Calculated properties

crystal & space group & functional & result \\
\hline
La$_{3}$FeSb$_{5}$ & P6$_{3}$/mcm & DFT (r2SCAN) & calculated band gap 0.0 eV \\
Cs3Na2Br5 & Pmmm & DFT (r2SCAN) & formation energy -1.9 eV per atom \\
RbPd$_{4}$B$_{2}$ & Cmmm & r²SCAN+rVV10 & magnetic moment 0.0 μB per atom \\
LiCrH$_{2}$ & P4/mmm & DFT (r2SCAN) & largest atomic moment 2.62 μB; magnetisation 0.00 T; size of the spin polarisation at Fermi level 0.0 %; lead of parallel spins over the best other order -243 meV per magnetic atom \\